Simulation summary

4H-SiC(0001), with one H on each top Si atom, after adsorbing 8.1 H per nm², 0.98 nm² surface cell by HSE06//r²SCAN+rVV10 (remark: a rebuilt layer, which a real surface needn't reach; on the hexagonally stacked one of this polytype's two terraces; r2SCAN+rVV10 missed its lab check on level shifts) → highest occupied level of the slab's upper half (relative to vacuum) -6.41 eV, lowest unoccupied level of the slab's upper half (relative to vacuum) -2.71 eV
T-phase (P42/nmc) HfO2 (001) film with 4 layers of metal ions and vacuum on both sides, indexing cell: 3.6 × 3.6 × 5.2 Å, in-plane lattice: relaxed, reference area: as cut, surfaces: bare by r²SCAN+rVV10 (remark: not checked against measurements; the film left that phase as it relaxed, and what it became depends on the search) → spacing between cation layers 1 and 2 (counted from the surface, mean of both faces) 2.434 Å, spacing between cation layers 2 and 3 (counted from the surface, mean of both faces) 2.750 Å
cubic gold (Au) (Fm-3m, #225), impurity-diffusion jump of one silver atom into a neighboring gold vacancy, jump vector (0, 0.5, 0.5) in fractional coordinates, jump length 2.92 Å by r2SCAN (remark: not checked against measurements) → energy barrier 0.50 eV
Y–O bond cleavage by F⁻ in the yttrium silicate cluster model Y(OH)2(H2O)-OSi(OH)3 in aqueous solution, 3 addl. explicit H2O, 1 M etchant, alt. path (not lowest found), ligand association at the metal first by ωB97M-V/SMD//B3LYP-D4 (remark: this method missed its lab check; the metal has fewer neighbors than in many solids, so may react far more easily than its film; the metal may hold too few waters; ωB97M-V's barriers on metals are below measured ones; forms with a further bridge, which can be much lower, were left out) → Gibbs energy barrier at 25 °C (largest rise from the reactants or any minimum reached first) 44.3 kJ/mol